First-principles data

## DyH3 (P-3c1)
hybrid DFT (HSE06) results
undoped a-axis Seebeck coefficient at 300 K: 25 uV/K
undoped a-axis Seebeck coefficient at 600 K: 16 uV/K
undoped a-axis Seebeck coefficient at 900 K: 13 uV/K
thermopower S (undoped, c direction, 300 K): 94 uV/K
thermopower S (undoped, c direction, 600 K): 63 uV/K
thermopower S (undoped, c direction, 900 K): 51 uV/K

## tetragonal AlGaCu2Te4 (I-42m, no. 121)
r²SCAN + spin-orbit coupling results
remark: The undoped crystal's own electrons and holes change the coefficient by 10 μV/K or more up to 10¹⁸ per cm³ at 600 K and up to 10¹⁹ at 900 K, and the second set's often at heavier doping and lower temperature too. Those values, of which some even have their sign reversed, hang on the gap, and on giving electrons and holes the same relaxation time. r2SCAN usually makes a gap too narrow. HSE06 gives these bands a gap of 0.88 eV
intrinsic Seebeck coefficient at 300 K: -254 uV/K
intrinsic Seebeck coefficient at 600 K: -154 uV/K
intrinsic Seebeck coefficient at 900 K: -110 uV/K